Computed values

Calculations on Cu5TeS4 (P-3m1) with HSE06+D3 yield a cell volume per atom of 17.7 Å^3/atom.
With r2SCAN+rVV10, we obtain for orthorhombic MoOBr2 (Immm, #71) a maximum local magnetic moment of 0.93 μB, a saturation magnetization of 0.00 T, an abs(P(EF)) of 0.00 % and a min(E_non-FM) − EFM of -52 meV per magnetic atom.
With DFT-r2SCAN, we obtain for the (10-12) surface plane of hexagonal Re2FeB (P63/mmc, #194) a work function of 4.84 eV.
Calculations on hexagonal MnNi2Bi (P63/mmc, #194) with r2SCAN+rVV10 yield a density of 10.43 g cm⁻³, an energy relative to competing phases of 189 meV/atom, an E_coh of 3.94 eV atom⁻¹ and a density of states at the Fermi energy of 0.33 per eV per atom.
With DFT-r2SCAN, we obtain for orthorhombic Ba2NbAs3 (Pnma, #62) (non-spin-polarized) a formation energy from the elements of -1.13 eV atom⁻¹.
Calculations on triclinic Ta2Ru3 (P-1, #2) with DFT-r2SCAN yield a shear modulus of 101 GPa and a modulus of elasticity of 270 GPa.
With r2SCAN+U, we obtain for orthorhombic V4SiO6 (Pnma, #62) a cell volume per atom of 9.8 Å^3/atom.
Calculations on HfBeB2 (Pnma) with DFT-r2SCAN yield a density of 8.72 g cm⁻³, an energy relative to competing phases of 403 meV/atom, an E_coh of 6.04 eV atom⁻¹ and a density of states at the Fermi energy of 0.17 per eV per atom.
Calculations on triclinic CuNb2Br2F12 (P-1, #2) with rev-vdW-DF2 yield a density of 3.80 g cm⁻³ and an energy relative to competing phases of 9 meV/atom.
With r2SCAN+U, we obtain for CdMn4O5 (I-4) a cell volume per atom of 13.8 Å^3/atom.
With r2SCAN+rVV10, we obtain for PtZrIrS5 (R-3m) a cell volume per atom of 18.7 Å^3/atom.
Calculations on hexagonal Be3P2 (P63mc, #186) with DFT-r2SCAN yield a net magnetic moment μ of 0.00 μ_B/atom.
With DFT-PBEsol, we obtain for orthorhombic ScNi2Pd4 (Cmmm, #65) (remark: the magnetic order is undecided) a net magnetic moment μ of 0.22 μ_B/atom.
With DFT-r2SCAN, we obtain for triclinic Cu2ZrO4 (P-1, #2) a maximum local magnetic moment of 0.60 μB, a saturation magnetization of 0.00 T and a min(E_non-FM) − EFM of -52 meV per magnetic atom.
Calculations on triclinic TiSeF8 (P-1, #2) with r2SCAN+rVV10 yield a density of 3.30 g cm⁻³, an energy relative to competing phases of -3 meV/atom and an E_coh of 4.22 eV atom⁻¹.
With DFT-r2SCAN, we obtain for tetragonal CaIr2O5 (P4/mmm, #123) a cell volume per atom of 12.1 Å^3/atom.
Calculations on monoclinic Ta2NiO4Se2 (P21/c, #14) with r2SCAN+rVV10 yield a maximum local magnetic moment of 1.22 μB, a saturation magnetization of 0.00 T and a min(E_non-FM) − EFM of -21 meV per magnetic atom.
With HSEsol, we obtain for orthorhombic InI2 (Pnna, #52) a net magnetic moment μ of 0.00 μ_B/atom.
With r2SCAN+rVV10, we obtain for orthorhombic NbO(SeO3)F (P212121, #19) a density of 4.29 g cm⁻³, an energy relative to competing phases of -4 meV/atom and an E_coh of 5.21 eV atom⁻¹.
Calculations on BaBiSnF7 (P-1) with DFT-r2SCAN yield a cell volume per atom of 16.7 Å^3/atom.
With DFT-r2SCAN, we obtain for monoclinic CuAl3O6 (Pc, #7) a density of 4.57 g cm⁻³, an energy relative to competing phases of 34 meV/atom and an E_coh of 5.78 eV atom⁻¹.
Calculations on rhombohedral Ca2OCl2 (R-3m, #166) with r2SCAN+rVV10 yield a K0 of 32 GPa.
Calculations on orthorhombic Y4TiSb5 (Pmma, #51) with r2SCAN+rVV10 yield a formation energy from the elements of -1.10 eV atom⁻¹.
With DFT-r2SCAN, we obtain for monoclinic CuNiF8 (C2/m, #12) a density of 3.99 g cm⁻³, an energy relative to competing phases of 95 meV/atom, an E_coh of 2.92 eV atom⁻¹ and a density of states at the Fermi energy of 0.49 per eV per atom.